According to HSE06@PBE, Na2LiGa3S3Se3 in P31m has a theoretical lowest direct band-gap energy E$_{dir}$ of 2.083 eV.
At the PET-MAD-S 1.6 (machine-learned potential) level, NbVB4 in Immm shows a transverse sound velocity v$_{t}$ of the polycrystalline aggregate of 5.826 km/s and an elastic-constant Debye temperature T$_{D}$ of 930.6 K.
According to r2SCAN+D4, a 2D sheet of InS (indium monosulfide) in C2/m (5 layers) has a hole effective mass m$_{h}$* harmonically averaged over directions of 0.811 m_0.
According to rev-vdW-DF2, the (11-20) surface of In5P2As3 in R3m (4.3 Å film) has an ionization energy of 5.4 eV.
Experiment gives Au (fcc, Fm-3m) a mean surface energy of 1.4 J/m² (solid surface tension). At the r²SCAN level, the (001) surface of Au in Fm-3m (10.3 Å film) shows a surface energy γ of 1.0 J/m2.
According to PBEsol, a neutral V$_\text{Cd}$ center (site 5 of 6) in Cd$_{3}$SSe$_{2}$ in Cm (24-atom cell) has an average outward displacement of the defect's nearest neighbors of -0.221 Å and a maximum host-atom displacement of 0.262 Å.
According to r²SCAN, a (110)-oriented film of AlAs (aluminum arsenide) (about 8 Å thick) has an ionization energy of 5.7 eV.
At the PBE level, MgInAlO$_{4}$ in R3m shows a theoretical VBM–CBM gap of 2.6 eV.
At the LAK level, the (110) α-tin monosulfide surface (7.6 Å film) (remark: doubtful: it includes the strain energy of another functional's geometry) shows a surface energy γ of 0.3 J/m2.
When In2O3 (Ia-3) is measured, the ionisation energy is 8.15 eV. According to PBEsol+D3(BJ), the (0001) rh-indium(III) oxide surface (9.7 Å film) has an ionization energy of 6.6 eV.
According to PET-OMat-S (machine-learned potential), HfTaNbC$_{3}$ in Imm2 has a softest optical mode frequency at q = 0 (negative if unstable) of 130.8 cm^-1.
According to PBEsol, the (100) surface of SrCl2 in Pnnm (9.9 Å film) has a surface energy γ of 0.3 J/m2.
According to PET-OMAD-S (machine-learned potential), a neutral Ti vacancy in TiTaSi4 in Amm2 (30-atom cell, from the pure elements) has a defect formation energy of 2.6 eV.
According to PW91, ordered W$_{0.5}$Mo$_{0.5}$N in P6$_{3}$/mmc has a theoretical VBM–CBM gap of 0.0 eV.
According to r2SCAN+D3(BJ), a N$_\text{S}$ center (next to 3 Ti) in TiMoS$_{4}$ in P$\bar{6}$m2 (1 in 16) has an a-axis lattice constant of 3.244 Å, a c of 12.17 Å, a mean dopant–neighbour distance over the 3 closest atoms of 1.922 Å and a relative change in mean atomic volume of 0.033 %.
According to PBE, the (100) surface of BaCuRuAs2 in I-4m2 (8.3 Å film) has a mean nearest-neighbour (NN) spacing of 2.573 Å, a slab thickness between the outermost nuclei of 6.800 Å and a minimum nearest-neighbour distance of 2.341 Å.